GGA-PBEsol gives ordered Sn0.25Ge0.75S2 in C2 an effective mass of electrons of 0.41 m_e.